According to GGA-PBE, a neutral sulfur antisite on the gallium site (site 1 of 2) in Ga₃SbS₄ (space group I4/mmm, No. 139) (32-atom host supercell) has a density of states within about 0.4 eV of the Fermi level of 0.360 states/eV per atom. According to r²SCAN, Cd₃In (space group Pm-3m, No. 221) has a density of states within about 0.4 eV of the Fermi level of 0.322 states/eV per atom. At the PW91 level, AlB2-type YB₂ shows a density of states within about 0.4 eV of the Fermi level of 0.335 states/eV per atom. According to PBE+D3(BJ)-ATM+SOC, a neutral yttrium vacancy (next to 3 Mg and 9 Y) in MgY (space group P-6m2, No. 187) (24-atom host supercell) has a density of states within about 0.4 eV of the Fermi level of 1.050 states/eV per atom. According to GGA-PBEsol, a neutral osmium vacancy in K₂OsBr₆ (space group Fm-3m, No. 225) (36-atom host supercell) has a density of states within about 0.4 eV of the Fermi level of 0.676 states/eV per atom, a spin polarisation near the Fermi level of -18.76 %, a net spin moment of the cell of 6.878 μB and a largest spin moment on one atom of 1.692 μB. According to LDA, Ga₅N₄As (space group Cm, No. 8) has a density of states within about 0.4 eV of the Fermi level of 0.052 states/eV per atom. At the r²SCAN level, a neutral Si-on-C antisite in Si3CGe2 (space group P3m1) (24-atom cell) shows a density of states within about 0.4 eV of the Fermi level of 0.099 states/eV per atom. At the PW91 level, Bi₂O₂Te (space group I4/mmm, No. 139) shows a density of states within about 0.4 eV of the Fermi level of 0.054 states/eV per atom. According to GGA-PBE, ZrTiSi2 (space group Pmn21) (under -3% of biaxial strain in the (001) plane (on the ordered crystal's own axes)) has a density of states within about 0.4 eV of the Fermi level of 0.364 states/eV per atom. According to r²SCAN, Cd₂Al₅ (space group I4/mmm, No. 139) has a density of states within about 0.4 eV of the Fermi level of 0.358 states/eV per atom. According to GGA-PBEsol, oxygen on the nitrogen site (site 3 of 4) in WMoN₂ (space group P3m1, No. 156) (1 out of 16) has a density of states within about 0.4 eV of the Fermi level of 0.378 states/eV per atom. At the GGA-PBEsol level, a neutral Zr-on-P antisite (6-fold site) in ZrP2 (space group Pnma) (24-atom cell) shows a density of states within about 0.4 eV of the Fermi level of 0.329 states/eV per atom. At the r²SCAN level, LiCaCu₄ (space group Cmmm, No. 65) (biaxial ε∥ = +0.5% in (100) ∥ {11-20}_hex of the parent lattice) shows a density of states within about 0.4 eV of the Fermi level of 0.370 states/eV per atom. At the r²SCAN level, a neutral nitrogen vacancy (site 3 of 5) in In₆N₅P (space group P3m1, No. 156) (36-atom host supercell) shows a density of states within about 0.4 eV of the Fermi level of 0.117 states/eV per atom. At the GGA-PBEsol level, SbGe2 (space group P2) shows a density of states within about 0.4 eV of the Fermi level of 0.443 states/eV per atom. According to r²SCAN, Pb substituting for Al in Ti3AlC (space group Pm-3m) (25% Pb) has a density of states within about 0.4 eV of the Fermi level of 0.757 states/eV per atom. At the MS2 level, hafnium on the titanium site in C49-TiSi₂ (25% Hf doping) shows a density of states within about 0.4 eV of the Fermi level of 0.273 states/eV per atom. According to GGA-PBEsol, Pd substituting for Ni (next to 1 Ge, 6 Ni and 6 Si) in Ni4GeSi3 (space group R3) (25% Pd) has a density of states within about 0.4 eV of the Fermi level of 0.397 states/eV per atom. At the r²SCAN level, a 2D sheet of Sn₂GeTe₅Se shows a density of states within about 0.4 eV of the Fermi level of 0.455 states/eV per atom. According to GGA-PBE, GeC2Si7 (space group Cm) has a density of states within about 0.4 eV of the Fermi level of 0.090 states/eV per atom, a highest zone-centre vibration of the computed cell of 745.7 cm⁻¹ and an energy of mixing from Ge3Si7 and C3Si7 in the Imm2 structure of 104.7 meV/atom. According to GGA-PBE, a neutral germanium vacancy (site 1 of 3) in SnSi₃CGe₃ (space group R3m, No. 160) (32-atom host supercell) has a density of states within about 0.4 eV of the Fermi level of 0.188 states/eV per atom. At the PW91 level, B2 MnHg shows a density of states within about 0.4 eV of the Fermi level of 0.568 states/eV per atom and a largest spin moment on one atom of 4.021 μB. Experiment gives MnHg (Pm-3m) an ordered moment of 3.9 μB (for Mn, neutron diffraction). At the PBE+D3(BJ) level, NbWS₂Se₂ (space group P-6m2, No. 187) shows a density of states within about 0.4 eV of the Fermi level of 0.396 states/eV per atom. According to LAK, a neutral Ge vacancy (site 4 of 4) in SnSi3Ge4 (space group P3m1) (32-atom cell) has a density of states within about 0.4 eV of the Fermi level of 0.177 states/eV per atom. According to GFN1-xTB (tight binding), WMo₂VS₈ (space group Pmm2, No. 25) (remark: doubtful: it relaxed to a cell whose proportions differ from the given one's by over 8%) has a density of states within about 0.4 eV of the Fermi level of 0.446 states/eV per atom, a shear modulus (Hill average) of 23.77 GPa, a Young's modulus (Hill average) of 61.78 GPa and a Poisson's ratio (Hill average) of 0.299. According to r²SCAN, a neutral La vacancy in La4Sb3 (space group I-43d) (28-atom cell) (remark: doubtful) has a density of states within about 0.4 eV of the Fermi level of 0.836 states/eV per atom. According to RPBE, δ′-NbN (space group P6₃/mmc, No. 194) has a density of states within about 0.4 eV of the Fermi level of 0.209 states/eV per atom. According to r²SCAN, titanium on the scandium site in B2 ScAg (1 out of 16) has a density of states within about 0.4 eV of the Fermi level of 0.893 states/eV per atom. According to optB88-vdW, phosphorus on the germanium site (next to 1 Ge and 3 Sn) in SnGe (space group P-3m1, No. 164) (6.25% P doping) has a density of states within about 0.4 eV of the Fermi level of 0.165 states/eV per atom. According to GGA-PBE, zinc on the nickel site in Co₃NiFe₄ (space group Im-3m, No. 229) (1 out of 4) has a density of states within about 0.4 eV of the Fermi level of 0.892 states/eV per atom, a spin polarisation near the Fermi level of -64.13 %, a net spin moment of the cell of 66.95 μB and a largest spin moment on one atom of 2.774 μB. According to r²SCAN, Ni₆TlAlN₂ (space group P4/mmm, No. 123) has a density of states within about 0.4 eV of the Fermi level of 0.477 states/eV per atom. At the r²SCAN level, V substituting for Hf in HfZrTiN3 (space group P3m1) (1 in 4) shows a density of states within about 0.4 eV of the Fermi level of 0.336 states/eV per atom, a spin polarisation near the Fermi level of 3.62 %, a net spin moment of the cell of 1.686 μB and a largest spin moment on one atom of 1.662 μB.